Computed values

formula & symmetry & method & result \\
\hline
CdHg$_{3}$S$_{3}$Te & R3m & PET-OMat-S (machine-learned potential) & Voigt–Reuss–Hill shear modulus 14.77 GPa; modulus of elasticity (Hill average) 39.84 GPa; stiffness matrix element C11 67.74 GPa; stiffness matrix element C12 32.64 GPa; stiffness matrix element C13 30.30 GPa; stiffness matrix element C33 73.19 GPa \\
IrMo$_{4}$Al$_{5}$ & P4/mmm & PET-OMat-S (machine-learned potential) & stiffness matrix element C11 304.4 GPa; stiffness matrix element C12 104.7 GPa; stiffness matrix element C13 131.6 GPa; stiffness matrix element C33 229.9 GPa; stiffness matrix element C44 92.54 GPa \\